Bi2O2S (P-3m1) by r²SCAN + spin-orbit coupling -> intrinsic carrier density at 900 K 2.5e+16 cm⁻³